DFT results

Formula & Symmetry & Functional & Result \\
\hline
SiSn & I-4m2 & DFT (r2SCAN) & a-axis length 4.218 Å; unit-cell parameter c 18.16 Å \\
MgCdZnO3 & Cm & DFT (PBEsol) & a-axis length 12.32 Å; b-axis length 3.347 Å; unit-cell parameter c 7.975 Å; ∠(a, c) of the conventional cell 105.2 degrees \\